Sr₂Fe₃O₅ (strontium iron oxide) (P2/m)
functional: PBE+U
energy of formation: -2.12 eV/atom

In₅BP₆ (Cm)
functional: r2SCAN
energy of formation: -0.26 eV/atom

intermetallic Ti₆GaPb (Pm3̄)
functional: revPBE
remark: doubtful: it includes the strain energy of another functional's geometry
energy of formation: -0.14 eV/atom

B1 ScN
functional: revTPSS
energy of formation: -2.01 eV/atom
lab value: formation enthalpy -1.63 eV/atom (298 K)